Calculated properties

Task: estimate the binary-encounter-Bethe (BEB) theory on Hartree-Fock orbitals with an ωB97M-V threshold result for gaseous ClF3 (name: chlorine trifluoride) (remark: not checked against measurements).
Answer: total ionization cross section at an incident electron energy of 15 eV 0.111 Å², total ionization cross section at an incident electron energy of 20 eV 0.623 Å², total ionization cross section at an incident electron energy of 30 eV 2.24 Å², total ionization cross section at an incident electron energy of 50 eV 4.24 Å², total ionization cross section at an incident electron energy of 70 eV 5.14 Å² and total ionization cross section at an incident electron energy of 100 eV 5.59 Å²

Q: What does r2SCAN+rVV10 give for ClF3 adsorbed on amorphous HfO2 with 6.7 OH per nm² (coverage 0.84 per nm², intact) (remark: one small patch, and a learned potential made the glass; at best metastable, as a reacted form is lower in r2SCAN+rVV10)?
A: The net Bader charge of the adsorbate is -0.41 e and the adsorption-induced vacuum level shift is 0.84 eV.

Task: estimate the transition-state theory on r2SCAN+rVV10 result for a Cu monomer on bare TiC(100) (remark: this method missed its lab check on barriers).
Answer: surface-diffusion hop rate per path, lowest-barrier direction, 25 °C 2.9e+08 s⁻¹, surface-diffusion hop rate per path, lowest-barrier direction, 100 °C 1.3e+09 s⁻¹, surface-diffusion hop rate per path, lowest-barrier direction, 250 °C 7.8e+09 s⁻¹ and surface-diffusion hop rate per path, lowest-barrier direction, 400 °C 2.1e+10 s⁻¹

Q: What does transition-state theory on ωB97M-V give for the gas-phase reaction WBr4 + H2 → WHBr3 + HBr (remark: not checked against measurements; oxidative addition wasn't searched)?
A: The log10 of the reaction frequency per molecule (s⁻¹) in 100 Pa of co-reactant at 200 °C is -7.9, the log10 of the reaction frequency per molecule (s⁻¹) in 100 Pa of co-reactant at 300 °C is -5.6 and the log10 of the reaction frequency per molecule (s⁻¹) in 100 Pa of co-reactant at 400 °C is -4.0.

Q: What does PBEsol give for YNi2B2 (C2/c) (r2SCAN structure, axes b < c < a)?
A: The ρ·λ (constant-MFP model, with ρ taken as 3/Tr σ) is 15.6 ×10⁻¹⁶ Ω m².

Q: What does RPBE give for substitutional C (C_Al) in the off-centre configuration in rhodium aluminide (RhAl) (Pm3̄m, #221) (remark: it's magnetic in only some functionals)?
A: The local magnetic moment of the C defect atom, positive when parallel to the cell's total moment is 0.31 μ_B.

Q: What does rev-vdW-DF2 give for CH₃C(C)N* on Mo(321) (remark: this method missed its lab check)?
A: The ΔEf (vs. CH₄(g), NH₃(g), H₂(g)) is 1.51 eV.

Task: estimate the r2SCAN result for a Zn atom (bonded to 4 O; 3.47 Å from the defect) at an O vacancy (charge 0; the missing O was bonded to 2 Ga and 1 Zn; nearest metals Zn at 1.6 Å, Ga at 1.8 Å, Ga at 1.8 Å, Zn at 3.2 Å and In at 3.4 Å) in non-crystalline InGaZnO₄ formed by cooling at 270 kelvin per picosecond (remark: not checked against measurements; a learned potential made the glass; with the core hole its sign may differ).
Answer: Zn 1s BE shift (initial state only) vs. mean Zn BE of the defect-free film -0.04 eV and initial-state contribution to the Zn 1s binding energy shift, referenced to the same atom with no defect present 0.08 eV

Q: What does harmonic transition-state theory on optB88-vdW//rev-vdW-DF2 give for the reaction Co(CH3NC(CH3)NCH2)(Me-amd)* → Co(Me-amd)* + CH3NC(CH3)NCH2* on Al/Co-terminated CoAl(110) (Me-amd: N,N'-dimethylacetamidinate) (remark: the same calculation in rev-vdW-DF2 missed its lab check on barriers; only an estimate, as no saddle converged)?
A: The log₁₀ of the forward rate constant kf (s⁻¹) at 200 °C is 7.1, the log₁₀ of the forward rate constant kf (s⁻¹) at 300 °C is 7.9, the log₁₀ of the forward rate constant kf (s⁻¹) at 400 °C is 8.4 and the log10 of the reverse rate constant in s⁻¹ at 300 °C, per site at unit coverages is 6.9.

Task: estimate the ωB97M-V//PBE0-D3(BJ) result for the gas-phase reaction InH2Me → InHMe + H (remark: not checked against measurements).
Answer: bond dissociation energy at 298 K (as an enthalpy) 302.2 kJ/mol, ΔG_rxn at 298 K and 1 bar 268 kJ/mol, ΔG_rxn at 500 K and 1 bar 243 kJ/mol and ΔG_rxn at 700 K and 1 bar 219 kJ/mol

Task: estimate the rev-vdW-DF2 result for chd adsorbed on Ru(0001) precovered with 9.8 O per nm² (1.02 nm² cell, chd: 1,3-cyclohexadiene) (remark: this method missed its lab check on clean surfaces; the layer rearranges into a higher form than its reference, and a lower one may exist).
Answer: adsorption energy (negative values indicate binding) -1.48 eV and ΔE_ads relative to the clean surface (positive = weaker adsorption) 0.99 eV

Task: estimate the r2SCAN+rVV10 on rescaled rev-vdW-DF2 geometries result for the TaSi₂(101̄2) slab with one Zn atom substituted at the Ta site 4.2 Å below its Si-terminated surface (remark: the same calculation in rev-vdW-DF2 missed its lab check on pure metals).
Answer: substitutional formation energy E_form (Zn supplied by solid zinc, Ta removed to solid tantalum) 3.96 eV